We ran DFT-PBEsol on monoclinic Al2GaAs3 [Cc] and found that its formation enthalpy is -0.4 eV per atom.